First-principles data

Calculations on ordered NbAs₀.₁₂₅P₀.₈₇₅ (Cmm2) (under biaxial strain of +0.8% in the (010) plane) with r2SCAN yield an atomic volume of 16.3 Å³ per atom.
Calculations on AgZr₆Sn (P-6m2) with r2SCAN yield an atomic volume of 21.9 Å³ per atom.
With TM, we obtain for HfTe (I4₁md) an atomic volume of 22.7 Å³ per atom.
With r2SCAN, we obtain for HgMg₃Te₃Se (Pm) an atomic volume of 32.3 Å³ per atom.
With r2SCAN, we obtain for CdAlPS (R3m) an atomic volume of 22.5 Å³ per atom.
Calculations on BaCaIr2Ge6 (Amm2) (at 3 GPa) with HSEsol+SOC yield an atomic volume of 19.2 Å³ per atom.
With SOGGA, we obtain for Hg2Zn3S2Se3 (R3m) an atomic volume of 23.3 Å³ per atom.
With WC, we obtain for KNa2Au3SbP (R3m) an atomic volume of 24.6 Å³ per atom.